Computed values

HSE06 hybrid DFT predicts that Al₂Ga₂In₃Sb₇ (I-4m2) has a density of 5.220 g cm⁻³, an average nearest-neighbor distance ⟨dNN⟩ of 2.719 Å, an a-axis length of 4.465 Å, a lattice parameter c of 44.37 Å and a mean distance between the antimony site and the 4 closest atoms of 2.739 Å.

r2SCAN meta-GGA predicts that Ni₂Pd₂V (C2/m) has a density of 9.977 g cm⁻³, an average nearest-neighbor distance ⟨dNN⟩ of 2.542 Å, an a-axis length of 8.294 Å, a b lattice parameter of 3.582 Å, a lattice parameter c of 5.944 Å and a β (conventional cell) of 134.1 degrees.

r2SCAN meta-GGA gives ScMgTlCl₆ (P312) a density of 3.112 g cm⁻³, an average nearest-neighbor distance ⟨dNN⟩ of 2.578 Å, an a-axis length of 6.512 Å, a lattice parameter c of 7.067 Å and a mean distance between the scandium site and the 6 closest atoms of 2.497 Å.

r2SCAN meta-GGA gives ordered Ga₀.₂₅Al₀.₂₅In₀.₅Sb₀.₂₅As₀.₇₅ (Pmm2) a density of 5.171 g cm⁻³, an average nearest-neighbor distance ⟨dNN⟩ of 2.548 Å, an a-axis length of 4.245 Å, a b lattice parameter of 8.458 Å, a lattice parameter c of 6.018 Å and a mean distance between the antimony site and the 4 closest atoms of 2.700 Å.

r2SCAN meta-GGA predicts that PtCr₅ (Cmmm) (remark: doubtful) has a density of 9.082 g cm⁻³, an average nearest-neighbor distance ⟨dNN⟩ of 2.599 Å, an a-axis length of 4.222 Å, a b lattice parameter of 12.64 Å, a lattice parameter c of 3.117 Å and an average Cr-site bond length (first coordination sphere) of 2.770 Å.

r2SCAN meta-GGA gives Zn₃BeSe₄ (P-4m2) a density of 5.080 g cm⁻³, an average nearest-neighbor distance ⟨dNN⟩ of 2.382 Å, an a-axis length of 3.906 Å, a lattice parameter c of 11.16 Å and a mean distance between the selenium site and the 4 closest atoms of 2.402 Å.

r2SCAN meta-GGA predicts that In₄Sc₃Hf (I4/mmm) has a density of 7.301 g cm⁻³, an average nearest-neighbor distance ⟨dNN⟩ of 3.120 Å, an a-axis length of 6.389 Å, a lattice parameter c of 8.609 Å and a mean distance between the hafnium site and the 12 closest atoms of 3.145 Å.

r2SCAN meta-GGA predicts that ScPS (P4/nmm) has a density of 3.600 g cm⁻³, an average nearest-neighbor distance ⟨dNN⟩ of 2.562 Å, an a-axis length of 3.511 Å, a lattice parameter c of 8.083 Å and a mean distance between the phosphorus site and the 4 closest atoms of 2.482 Å.

r²SCAN+D3(BJ) gives ordered NbS₀.₇₅Se₁.₂₅ (P3m1) (-2.4% strain applied along the [1-100] axis) a density of 5.686 g cm⁻³, an average nearest-neighbor distance ⟨dNN⟩ of 2.518 Å, a minimum first-shell distance around Se of 2.570 Å, a longest Se–neighbour distance in the first coordination sphere of 2.609 Å and a mean transverse normal strain of 0.608 %.

DFT (PBEsol) predicts that AgAuAlAsS4 (P1) has a density of 5.303 g cm⁻³, an average nearest-neighbor distance ⟨dNN⟩ of 2.302 Å, an a-axis length of 4.972 Å, a b lattice parameter of 5.858 Å, a lattice parameter c of 6.493 Å and an average distance d_avg from Ag to the 4 nearest atoms of 2.558 Å.

r2SCAN meta-GGA predicts that GaSc₂ (I4/mmm) has a density of 4.246 g cm⁻³, an average nearest-neighbor distance ⟨dNN⟩ of 2.909 Å, an a-axis length of 3.166 Å, a lattice parameter c of 12.46 Å and a mean distance between the scandium site and the 13 closest atoms of 3.191 Å.

HSE06 hybrid DFT predicts that cubic magnesium peroxide (+1.5% strain applied along the [001] axis) has a density of 3.285 g cm⁻³, an average nearest-neighbor distance ⟨dNN⟩ of 1.667 Å, a minimum first-shell distance around Mg of 2.079 Å, a longest Mg–neighbour distance in the first coordination sphere of 2.108 Å and a mean transverse normal strain of -0.335 %. Experiment gives unstrained MgO2 (Pa-3) a density of 3.3 g/cm³.

r2SCAN meta-GGA predicts that HgZrTe₂ (R-3m) has a density of 6.894 g cm⁻³, an average nearest-neighbor distance ⟨dNN⟩ of 3.128 Å, an a-axis length of 3.992 Å, a lattice parameter c of 28.64 Å and a mean distance between the tellurium site and the 3 closest atoms of 2.912 Å.

r2SCAN meta-GGA predicts that Fe2Ni2Tl (R-3m) has a density of 10.63 g cm⁻³, an average nearest-neighbor distance ⟨dNN⟩ of 2.463 Å, an a-axis length of 4.106 Å, a lattice parameter c of 13.91 Å and a mean distance between the thallium site and the 8 closest atoms of 2.674 Å.

HSE06 hybrid DFT predicts that BiRbFr₂H₅F (I4mm) has a density of 5.103 g cm⁻³, an average nearest-neighbor distance ⟨dNN⟩ of 2.416 Å, an a-axis length of 6.945 Å, a lattice parameter c of 10.32 Å, an average distance between each F atom and its closest neighbour of 2.549 Å and an average distance between each H atom and its closest neighbour of 2.103 Å.

r2SCAN meta-GGA predicts that ZnCu₂La₂ (Immm) has a density of 7.163 g cm⁻³, an average nearest-neighbor distance ⟨dNN⟩ of 2.787 Å, an a-axis length of 4.380 Å, a b lattice parameter of 5.316 Å, a lattice parameter c of 9.364 Å and a mean distance between the copper site and the 10 closest atoms of 2.931 Å.

HSE06 hybrid DFT gives BiRbFr₂H₆ (Fm-3m) a density of 4.977 g cm⁻³, an average nearest-neighbor distance ⟨dNN⟩ of 2.509 Å, an a-axis length of 9.987 Å and an average distance between each H atom and its closest neighbour of 2.168 Å.

DFT (PBEsol) gives Pd₂LaSbAs (Cmcm) a density of 8.783 g cm⁻³, an average nearest-neighbor distance ⟨dNN⟩ of 2.699 Å, an a-axis length of 6.401 Å, a b lattice parameter of 10.52 Å, a lattice parameter c of 6.161 Å and a mean distance between the palladium site and the 8 closest atoms of 2.839 Å.

r2SCAN meta-GGA gives Y3InS6 (R3) a density of 3.867 g cm⁻³, an average nearest-neighbor distance ⟨dNN⟩ of 2.654 Å, an a-axis length of 6.831 Å, a lattice parameter c of 18.30 Å and a mean distance between the yttrium site and the 6 closest atoms of 2.744 Å.

r2SCAN meta-GGA gives inverse Heusler CoFe₂Si (F-43m) (under biaxial strain of +1.5% in the (001) plane) a density of 7.549 g cm⁻³, an average nearest-neighbor distance ⟨dNN⟩ of 2.422 Å, a minimum first-shell distance around Fe of 2.422 Å and a longest Fe–neighbour distance in the first coordination sphere of 2.422 Å.

r2SCAN meta-GGA gives RhAgRb₂F₆ (Fm-3m) a density of 5.040 g cm⁻³, an average nearest-neighbor distance ⟨dNN⟩ of 2.244 Å, an a-axis length of 8.677 Å and a mean distance between the rubidium site and the 12 closest atoms of 3.073 Å.

r2SCAN meta-GGA predicts that GaPtNiLa (R3m) has a density of 9.720 g cm⁻³, an average nearest-neighbor distance ⟨dNN⟩ of 2.626 Å, an a-axis length of 4.271 Å, a lattice parameter c of 15.00 Å and a mean distance between the platinum site and the 10 closest atoms of 2.813 Å.

DFT (PBEsol) gives AgNO₃ (silver nitrate) (R-3c) a density of 4.440 g cm⁻³, an average nearest-neighbor distance ⟨dNN⟩ of 1.496 Å, an a-axis length of 5.094 Å, a lattice parameter c of 16.96 Å and a minimum nearest-neighbour distance for Ag of 2.407 Å. In experiments on it, a = 5.203, c = 17.045 Å (calcite type (NaNO3 structure), hexagonal cell, 437 K). In experiments on AgNO3 (orthorhombic, Pbca), the density is 4.35 g/cm³.

HSE06 hybrid DFT predicts that LaScInN3 (Imm2) has a density of 6.307 g cm⁻³, an average nearest-neighbor distance ⟨dNN⟩ of 2.218 Å, an a-axis length of 3.557 Å, a b lattice parameter of 4.453 Å and a mean distance between the lanthanum site and the 6 closest atoms of 2.564 Å.

r2SCAN meta-GGA predicts that CuW₄ (I4/mmm) has a density of 17.53 g cm⁻³, an average nearest-neighbor distance ⟨dNN⟩ of 2.677 Å, an a-axis length of 3.215 Å, a lattice parameter c of 14.65 Å and a mean distance between the copper site and the 14 closest atoms of 2.848 Å.

DFT (PBEsol) gives Ca₂P (Pnnm) a density of 1.976 g cm⁻³, an average nearest-neighbor distance ⟨dNN⟩ of 2.824 Å, an a-axis length of 6.686 Å, a b lattice parameter of 6.701 Å, a lattice parameter c of 4.169 Å and a mean distance between the calcium site and the 3 closest atoms of 2.825 Å.

r2SCAN meta-GGA gives B2 PdMn (under biaxial strain of -2.4% in the (001) plane) (remark: not the ground state) a density of 8.860 g cm⁻³, an average nearest-neighbor distance ⟨dNN⟩ of 2.702 Å, a minimum first-shell distance around Pd of 2.702 Å, a longest Pd–neighbour distance in the first coordination sphere of 2.702 Å and an εzz (z normal to the (001) plane) of 5.466 %.

r2SCAN meta-GGA predicts that ordered Ti₂CoAl₀.₅Ga₂.₅ (I4mm) has a density of 6.665 g cm⁻³, an average nearest-neighbor distance ⟨dNN⟩ of 2.614 Å, an a-axis length of 4.010 Å, a lattice parameter c of 21.23 Å, an average distance d_avg from Al to the 4 nearest atoms of 2.433 Å and an average distance d_avg from Ga to the 4 nearest atoms of 2.601 Å.

r2SCAN meta-GGA gives AuTa (P4/nmm) a density of 17.91 g cm⁻³, an average nearest-neighbor distance ⟨dNN⟩ of 2.826 Å, an a-axis length of 3.415 Å, a lattice parameter c of 6.009 Å and a mean distance between the tantalum site and the 14 closest atoms of 3.034 Å.

HSE06 hybrid DFT predicts that Mg₄KAs₃ (R-3m) has a density of 2.969 g cm⁻³, an average nearest-neighbor distance ⟨dNN⟩ of 2.706 Å, an a-axis length of 4.409 Å, a lattice parameter c of 35.99 Å and an average As-site bond length (first coordination sphere) of 2.727 Å.

r2SCAN meta-GGA gives zinc-blende strontium oxide a density of 3.925 g cm⁻³. In the lab, SrO (rock-salt, Fm-3m) shows a density of 5.1 g/cm³.

r2SCAN meta-GGA predicts that RuPdGa2 (P4/mmm) has a density of 10.36 g cm⁻³, an average nearest-neighbor distance ⟨dNN⟩ of 2.624 Å, an a-axis length of 4.245 Å, a lattice parameter c of 3.087 Å and a mean distance between the palladium site and the 8 closest atoms of 2.624 Å.